Simulation summary

Ti5W3C2N2 (C2) by r2SCAN → theoretical band gap 0.00 eV
Sc4SiPS2 (Cmme) by r2SCAN → theoretical band gap 0.00 eV